DFT-HSE06 predicts that LuInSi₂O₇ (C2) (remark: doubtful: it includes the strain energy of another functional's geometry) has a mixing enthalpy with respect to C2/m In₂Si₂O₇ and C2/m Lu₂Si₂O₇ of 5.465 meV per atom.